Simulation summary

Formula & Space group & Case & Theory & Average electron effective mass [m_e] \\
\hline
Ge2SSe & #6 & freestanding sheet, 2 layers thick & DFT-LDA & 0.24 \\
B4PN3 & #215 & - & GGA-PBEsol & 0.35 \\